Calculated properties

a-InGaZnO<sub>4</sub> at a low density of 5.24 g/cm³, Zn atom (bonded to 4 O; 2.85 Å from the defect) at an O vacancy holding one H (charge -1; as H on metal; the missing O was bonded to 1 In, 1 Ga and 1 Zn; nearest metals Ga at 1.7 Å, Zn at 1.9 Å, Zn at 2.9 Å, In at 3.2 Å and In at 3.6 Å) / HSE06 on r2SCAN geometries (remark: such values missed their lab check; a learned potential made the glass; it may ionize in a larger cell; metals trap two of the electrons, and in HSE06 such forms are almost never as stable as charge +1; the sign means little, as η is near 1) / nuclear quadrupole coupling constant C_Q of ⁶⁷Zn -30.6 MHz